Simulation summary

AuCa$_{3}$O$_{6}$Ru in R$\bar{3}$c
functional: DFT (r2SCAN)
largest atomic moment: 1.49 μB
magnetisation: 0.00 T
lead of parallel spins over the best other order: -23.3 meV per magnetic atom